First-principles data

RuLuCa2O6 (0 1 0) surface [P21/c, #14], terminated by O over O and Ca
functional: r2SCAN meta-GGA
local magnetic moment of the topmost Ru atoms: 1.37 Bohr magnetons

Ni2Ag2AsO6 (0 1 0) surface [C2/m, #12], terminated by AgNiO2 over AsO2
functional: r2SCAN meta-GGA
local magnetic moment of the topmost Ni atoms: 1.38 Bohr magnetons

BaCrP2O8 (1 0 0) surface [C2/m, #12], terminated by O over O
functional: r2SCAN meta-GGA
local magnetic moment of the topmost Cr atoms: 1.75 Bohr magnetons

V4SrO9 (1 1 1) surface [P4/n, #85], terminated by O (out of VO2) over O (out of VO2), VO (out of VO2), O, VO (out of VO2) and O
functional: r2SCAN+U
local magnetic moment of the topmost V atoms: 0.66 Bohr magnetons

NiInGaF6 [P312], (0001) surface, ending in half a plane of In over 3 F
functional: r2SCAN+U
local magnetic moment of the topmost Ni atoms: 1.75 Bohr magnetons

Ni2Co3Fe2 (0 0 1) surface [C2/m, #12], terminated by half a plane of Co over Fe
functional: r2SCAN meta-GGA
local magnetic moment of the topmost Co atoms: 2.04 Bohr magnetons
local magnetic moment of the topmost Fe atoms: 3.17 Bohr magnetons
local magnetic moment of the topmost Ni atoms: 0.81 Bohr magnetons

CoMnP (2 1 0) surface [Pnma, #62], terminated by P over Mn
functional: r2SCAN meta-GGA
local magnetic moment of the topmost Mn atoms: 3.49 Bohr magnetons

BaMnBiF [P4/nmm], (101) surface, ending in Ba over MnF
functional: r2SCAN+rVV10
local magnetic moment of the topmost Mn atoms: 4.29 Bohr magnetons

Co2Gd3Ge4 (1 0 0) surface [C2/m, #12], terminated by half a plane of Gd over Ge
functional: r2SCAN meta-GGA
local magnetic moment of the topmost Gd atoms: 7.19 Bohr magnetons
local magnetic moment of the topmost Co atoms: 1.11 Bohr magnetons

GdRbSe2 (10-11) surface [R-3m, #166], terminated by half a plane of Rb over Se
functional: r2SCAN+rVV10
local magnetic moment of the topmost Gd atoms: 6.98 Bohr magnetons

MnCa2O4 (1 0 0) surface [I4/mmm, #139], terminated by MnCa2O4 over MnCa2O4
functional: r2SCAN+U
local magnetic moment of the topmost Mn atoms: 2.42 Bohr magnetons

FeCu2Ba2F12 (0 1 0) surface [P-1, #2], terminated by half a plane of F over half a plane of F, half a plane of Fe, half a plane of F, half a plane of F and F
functional: r2SCAN meta-GGA
local magnetic moment of the topmost Fe atoms: 3.72 Bohr magnetons
local magnetic moment of the topmost Cu atoms: 0.95 Bohr magnetons

NiTa2O6 [P42/mnm], (110) surface, ending in 2 O over O
functional: r2SCAN+U
local magnetic moment of the topmost Ni atoms: 1.69 Bohr magnetons

YTiGe [I4/mmm], (103) surface, ending in half a plane of Ti over Ge
functional: r2SCAN meta-GGA
local magnetic moment of the topmost Ti atoms: 1.11 Bohr magnetons

Ga5MnLa3O14 (10-10) surface [P321, #150], terminated by O over La
functional: r2SCAN+U
local magnetic moment of the topmost Mn atoms: 2.59 Bohr magnetons

Fe2Bi5O12 (1 1 -1) surface [C2/m, #12], terminated by Bi over 3 O
functional: r2SCAN meta-GGA
local magnetic moment of the topmost Fe atoms: 2.88 Bohr magnetons